Calculated properties

CNbSiTi (Pmm2, No. 25) by HSE06 -> mean density of states in a window of roughly ±0.2 eV centred on EF 0.412 states/eV per atom
AlCoNbNi (F-43m, No. 216) by WC -> mean density of states in a window of roughly ±0.2 eV centred on EF 1.028 states/eV per atom, mean carrier speed at the Fermi energy 2.102 10⁵ m/s, spin polarization near the Fermi level -21.75 %, maximum site-projected spin moment 0.479 μ_B
AuCa2Cu (Fm-3m, No. 225) by r2SCAN -> mean density of states in a window of roughly ±0.2 eV centred on EF 0.700 states/eV per atom, mean carrier speed at the Fermi energy 6.311 10⁵ m/s, direction-averaged Drude plasma frequency 6.345 eV, orientation-averaged ρλ product 9.311 10⁻¹⁶ Ω m²
Cu4Ga2Ti3 (P-62m, No. 189) by r2SCAN -> mean density of states in a window of roughly ±0.2 eV centred on EF 0.610 states/eV per atom
CuTa2W (Fm-3m, No. 225) by r2SCAN -> mean density of states in a window of roughly ±0.2 eV centred on EF 0.789 states/eV per atom, mean carrier speed at the Fermi energy 3.514 10⁵ m/s
Ag2SiSnSr (I4mm, No. 107) by r2SCAN -> mean density of states in a window of roughly ±0.2 eV centred on EF 0.309 states/eV per atom, Hill-averaged shear modulus GH 32.20 GPa, modulus of elasticity (Hill average) 83.17 GPa, elastic modulus C11 115.0 GPa, elastic modulus C12 25.37 GPa, elastic modulus C13 53.43 GPa
Cu2Rh (C2/m, No. 12) by PBEsol+SOC -> mean density of states in a window of roughly ±0.2 eV centred on EF 1.243 states/eV per atom
YNi4Sn (Cmmm) by HSE12 -> mean density of states in a window of roughly ±0.2 eV centred on EF 0.451 states/eV per atom
TiCr2 (Fd-3m), +3% biaxial strain in the (001) plane, other dimensions held by HSE06 -> mean density of states in a window of roughly ±0.2 eV centred on EF 0.344 states/eV per atom, E_strain 33.63 meV atom⁻¹, avg. in-plane stress (+ = tension) 13.04 GPa
RhPdCuAl (F-43m) by HSE06 -> mean density of states in a window of roughly ±0.2 eV centred on EF 0.163 states/eV per atom, mean carrier speed at the Fermi energy 10.05 10⁵ m/s, Hill-averaged shear modulus GH 83.47 GPa, modulus of elasticity (Hill average) 218.2 GPa, elastic modulus C11 270.0 GPa, elastic modulus C12 147.3 GPa
RuSiY (P-6m2, No. 187) by PBEsol -> mean density of states in a window of roughly ±0.2 eV centred on EF 0.848 states/eV per atom, mean carrier speed at the Fermi energy 3.309 10⁵ m/s, Hill-averaged shear modulus GH 27.46 GPa, modulus of elasticity (Hill average) 75.37 GPa, elastic modulus C11 210.6 GPa, elastic modulus C12 144.7 GPa
NbSbTi (P4/nmm, No. 129) by HSE06 -> mean density of states in a window of roughly ±0.2 eV centred on EF 0.541 states/eV per atom